DFT results

When FeMnRu₄Ta₂ (space group I4/mmm) is calculated with PET-OMat-S (machine-learned potential) (remark: doubtful: the cell and its end members may not have kept one structure), the formation energy referenced to the P4/mmm phases of TaMnRu₂ and TaFeRu₂ is -12.32 meV per atom.